First-principles data

At the DFT-HSE06 level, tetragonal Ti-Ta-Pt-Al compound TiTaPtAl5 (space group P4/mmm, No. 123) shows a calculated E_g of 0.00 eV.